According to DFT-r2SCAN, cleavage along a (100) plane doped with Si at Mo sites in Mo (Im-3m, no. 229) (silicon sheet concentration 2.52/nm², equivalent to 1 in every 4 primitive planar cells, neutral supercell, split at an interlayer distance of 1.58 Å) (remark: not checked against measurements; r2SCAN probably overstates the clean faces' magnetism) has a change in rigid work of separation per Si atom relative to the pure crystal of -1.55 eV, a σ_max of the rigid traction–separation curve of 40.9 GPa and a relative shift of the maximum traction from the pure-crystal value of -4.5 %.